{"compound": "S2 Se2 Sn1 Zr1", "system": "two-dimensional (2D) nanosheet", "method": "LDA", "mean NN distance [angstrom]": 2.592, "vertical height h between the lowest and highest atoms [angstrom]": 3.278, "lattice constant a [angstrom]": 3.624, "b-axis lattice constant [angstrom]": 6.469, "avg. NN distance at the Zr site (6 neighbors) [angstrom]": 2.627}
{"compound": "hafnium zirconium titanium nitride (Hf2ZrTiN4)", "space_group": "C2/m", "system": "+4.5% shear, axes [001] and [010]", "method": "r²SCAN", "mean NN distance [angstrom]": 2.193, "minimum distance from Zr to its nearest neighbors [angstrom]": 2.242, "longest center-to-vertex distance in the Zr coordination polyhedron [angstrom]": 2.303}